{"formula": "m-ZrO2", "case": "defect pair of a Ga substitutional on Zr and a Ga substitutional on Zr, charge -1, spin 1/2, about C1 symmetry, nucleus: O with 1 Ga at 1.98 Å and 1 Zr at 2.20 Å, with the most spin", "xc": "HSE", "remark": "this charge is never the stable one", "¹⁷O Fermi contact term [MHz]": -50.1, "¹⁷O anisotropic hfi parameter (A∥ − a)/2 [MHz]": -122, "nuclear quadrupole coupling constant of ¹⁷O [MHz]": -13.8, "EFG asymmetry parameter η": 0.54, "Voronoi atomic spin population ρ [electrons]": 0.816, "integrated s spin density inside the atomic PAW sphere [electrons]": 0.012}
{"formula": "m-HfO2", "case": "defect pair of a Lu substitutional on Hf and a Sn substitutional on Hf, charge 0, spin 1/2, about C1 symmetry, nucleus: O with 1 Sn at 2.01 Å, 1 Hf at 2.10 Å, 1 O at 2.24 Å and 1 Lu at 2.39 Å, 2.24 Å from the atom with the most spin", "xc": "DD-PBE0 on HSE06 geometries", "¹⁷O Fermi contact term [MHz]": -38.8, "¹⁷O anisotropic hfi parameter (A∥ − a)/2 [MHz]": -61.1, "nuclear quadrupole coupling constant of ¹⁷O [MHz]": 6.83, "Voronoi atomic spin population ρ [electrons]": 0.378}
{"formula": "HfZrO4", "sg": "Pc", "case": "La on Hf's site next to N on O's site, polar orthorhombic phase, Hf and Zr in alternate (001) planes, charge +1, spin 1/2, on the O site with 2 Hf and 2 Zr at a mean 2.19 Å, about C1 symmetry, nucleus: O with 1 N at 1.36 Å, 1 Hf at 2.27 Å and 2 Zr at 2.35 to 2.38 Å, 1.36 Å from the atom with the most spin", "xc": "DD-PBE0 on HSE06 geometries", "remark": "this charge is never the stable one", "¹⁷O Fermi contact term [MHz]": -21.9, "¹⁷O anisotropic hfi parameter (A∥ − a)/2 [MHz]": -39.5, "nuclear quadrupole coupling constant of ¹⁷O [MHz]": -10.9, "Voronoi atomic spin population ρ [electrons]": 0.223}
{"formula": "rutile GeO2", "sg": "P42/mnm", "case": "Al on Ge's site next to Si on Ge's site, charge 0, spin 1/2, about Cs symmetry, nucleus: O with 3 Ge at 1.89 to 1.90 Å, 2.7 Å from the atom with the most spin, mean of 2 alike", "xc": "HSE", "¹⁷O Fermi contact term [MHz]": -2.06, "¹⁷O anisotropic hfi parameter (A∥ − a)/2 [MHz]": -3.91, "nuclear quadrupole coupling constant of ¹⁷O [MHz]": 7.75, "EFG asymmetry parameter η": 0.19, "Voronoi atomic spin population ρ [electrons]": 0.019, "integrated p spin density inside the atomic PAW sphere [electrons]": 0.017}
{"formula": "rutile (TiO2)", "case": "Pt substitutional on Ti, charge +1, spin 1/2, about C1 symmetry, nucleus: O with 1 Pt at 1.97 Å and 2 Ti at 1.98 Å, 2.76 Å from the atom with the most spin", "xc": "HSE", "¹⁷O Fermi contact term [MHz]": -0.55, "¹⁷O anisotropic hfi parameter (A∥ − a)/2 [MHz]": -3.79, "nuclear quadrupole coupling constant of ¹⁷O [MHz]": -7.06, "EFG asymmetry parameter η": 0.40, "Voronoi atomic spin population ρ [electrons]": 0.020, "integrated p spin density inside the atomic PAW sphere [electrons]": 0.015}
{"formula": "beta-Ga2O3", "sg": "C2/m", "case": "K on Ga's site, charge +2, spin 2, on the Ga site with 4 O at a mean 1.84 Å, about C1 symmetry, nucleus: O with 2 Ga at 1.87 to 1.96 Å and 1 K at 2.36 Å, 3.69 Å from the atom with the most spin", "xc": "PBEsol on HSE06 geometries", "remark": "a lower, rearranged state exists; the ground state is unsure", "¹⁷O Fermi contact term [MHz]": -8.47, "¹⁷O anisotropic hfi parameter (A∥ − a)/2 [MHz]": -23.4, "nuclear quadrupole coupling constant of ¹⁷O [MHz]": -8.66, "Voronoi atomic spin population ρ [electrons]": 0.627}
{"formula": "corundum (Al2O3)", "case": "defect pair of a La substitutional on Al and a Zr substitutional on Al, charge +2, spin 1/2, about C1 symmetry, nucleus: O with 4 Al at 1.85 to 1.97 Å, 2.58 Å from the atom with the most spin", "xc": "PBEsol on HSE06 geometries", "¹⁷O Fermi contact term [MHz]": -2.29, "¹⁷O anisotropic hfi parameter (A∥ − a)/2 [MHz]": -6.64, "nuclear quadrupole coupling constant of ¹⁷O [MHz]": 1.86, "Voronoi atomic spin population ρ [electrons]": 0.040}
{"formula": "HfSiO4", "sg": "I4_1/amd", "case": "defect pair of a La substitutional on Hf and a H interstitial defect, charge -1, spin 1/2, about C1 symmetry, nucleus: O with 1 Si at 1.61 Å, 1 Hf at 2.11 Å and 1 La at 2.34 Å, 2.0 Å from the atom with the most spin", "xc": "HSE", "remark": "this charge is never the stable one", "¹⁷O Fermi contact term [MHz]": -54.0, "¹⁷O anisotropic hfi parameter (A∥ − a)/2 [MHz]": -12.0, "nuclear quadrupole coupling constant of ¹⁷O [MHz]": -3.15, "EFG asymmetry parameter η": 0.19, "Voronoi atomic spin population ρ [electrons]": 0.068, "integrated s spin density inside the atomic PAW sphere [electrons]": 0.006}
{"formula": "MgO", "sg": "Fm-3m", "case": "Ti on Mg's site, charge +1, spin 1/2, about D4h symmetry, nucleus: O with 1 Ti at 2.01 Å and 5 Mg at 2.14 to 2.21 Å, 2.01 Å from the atom with the most spin, mean of 2 alike", "xc": "DD-PBE0 on HSE06 geometries", "¹⁷O Fermi contact term [MHz]": 2.47, "¹⁷O anisotropic hfi parameter (A∥ − a)/2 [MHz]": -0.36, "nuclear quadrupole coupling constant of ¹⁷O [MHz]": -0.18, "Voronoi atomic spin population ρ [electrons]": -0.006}